DFT results

PBEsol (partly with r2SCAN force constants) + T-matrix and Boltzmann transport predicts that a W-on-C substitution in 4H-silicon carbide (4H structure, W relaxed to an interstitial-like position next to the vacant hexagonal carbon site, defect charge +2, excluding scattering by free carriers, mean over crystal directions) (remark: the same calculation in r2SCAN missed its lab check on dopants that give free carriers; the defect's scattering is probably a little low; from a small supercell, whose images affect the defect strongly) has a lattice thermal conductivity κ_L (300 K, 1e17 defects/cm³) of 416 W/m·K, a phonon thermal conductivity at 300 K and a defect density of 1 × 10¹⁸ cm⁻³ of 363 W/m·K, a κ_L at 300 K with 1 × 10¹⁹ defects/cm³ of 218 W/m·K and a lattice thermal conductivity κ_L (300 K, 1e20 defects/cm³) of 78.5 W/m·K.
r2SCAN + T-matrix and Boltzmann transport gives interstitial Mn in sapphire (aluminum oxide) (1 × 10^20 defects per cm^3, each with charge +3 and 2 unpaired electrons, no scattering by free carriers, mean over crystal directions) (remark: this method missed its lab check on dopants that give free carriers; the defect's scattering is probably a little low; leaves out scattering by the defect's spin or reorientation) a LTC at 300 K with the defect modelled as massless and altering only the interatomic force constants of 29.7 W/m·K.
HSE06 (partly with r2SCAN force constants) + T-matrix and Boltzmann transport predicts that a N-on-O substitution in corundum-type gallium(III) oxide (orientationally averaged, +5 charge state, N displaced on relaxation into an interstitial–vacancy-like pair, without phonon–carrier scattering) (remark: the same calculation in r2SCAN missed its lab check on dopants that give free carriers; the defect's scattering is probably a little low) has a lattice thermal conductivity κ_L (300 K, 1e17 defects/cm³) of 14.7 W/m·K, a phonon thermal conductivity at 300 K and a defect density of 1 × 10¹⁸ cm⁻³ of 14.6 W/m·K, a κ_L at 300 K with 1 × 10¹⁹ defects/cm³ of 13.6 W/m·K, a lattice thermal conductivity κ_L (300 K, 1e20 defects/cm³) of 9.45 W/m·K and a κ_lat(300 K) at a defect concentration of 1×10²¹ cm⁻³ of 4.42 W/m·K.
r2SCAN + T-matrix and Boltzmann transport predicts that interstitial Cu in diamond (carbon) (q = -2, 1 unpaired spin, defect density 1e20 cm⁻³, without phonon-carrier scattering) (remark: this method missed its lab check on dopants that give free carriers; leaves out scattering by the defect's spin or reorientation) has a lattice thermal conductivity (T = 300 K, boundary mean free path Λ_b = 20 nm) of 54.0 W/m·K, a lattice thermal conductivity (T = 300 K, boundary mean free path Λ_b = 100 nm) of 120 W/m·K and a lattice thermal conductivity (T = 300 K, boundary mean free path Λ_b = 1000 nm) of 190 W/m·K.